- KVOBr₃Cl (P1), +1.5% biaxial strain in (001), no Poisson relaxation: r2SCAN (remark: doubtful) static dielectric constant κ 6.9
- Ba2SrY4O9 (R3): r2SCAN static dielectric constant κ 16.7
- lutetium niobium oxide LuNbO₄ (Cmc2₁): PBEsol static dielectric constant κ 30.4 [measured: LuNbO4 (C2/c): static permittivity 17.4 (ceramic, microwave frequency (GHz))]
- scheelite-type HfSiO₄: r2SCAN+D3(BJ) static dielectric constant κ 13.8 [measured: HfSiO4 (amorphous): static permittivity 15]
- RbMgH3 (R-3m): r2SCAN static dielectric constant κ 7.6
- lanthanum yttrium lutetium oxide LaY₂LuO₆ (P3m1): r2SCAN+D3(BJ) static dielectric constant κ 20.3
- Ga₂AlBSb₄ (I4̄2m): PBEsol (remark: doubtful) static dielectric constant κ 16.8
- Mg₂CdZnSe₂S₂ (Amm2): PBEsol static dielectric constant κ 8.5